DFT results

the reaction Rh(CH2CHCHCH2)(Cp)* + O* → Rh(CH2CHCCH2)(Cp)* + OH* on Rh(211) precovered with 7.9 O per nm², 1.78 nm² cell; rev-vdW-DF2 (remark: the barrier may be too high, as the path starts above the reactants' lowest state; the layer rearranges into a higher form than its reference, and a lower one may exist); C-H bond length in the transition state (breaking bond) 1.36 Å; dTS(H-O), forming bond 1.20 Å; modulus of the imaginary harmonic frequency of the transition structure on a rigid slab 1330 1/cm; q_Bader(ads) at the TS -0.32 e; ZPE correction to the forward barrier -0.20 eV